DFT results

DFT-PBEsol run on MgHgF4 (P4/mmm) finished: index of refraction at 193 nm = 1.718, extinction coefficient κ (λ = 193 nm) = 0.352, isotropically averaged refractive index n(λ → ∞) = 1.712, optical anisotropy Δn (ne − no) = 0.021
DFT-PBEsol run on CaHgF4 (P4/mmm, no. 123) finished: index of refraction at 193 nm = 1.810, isotropically averaged refractive index n(λ → ∞) = 1.710, optical anisotropy Δn (ne − no) = -0.019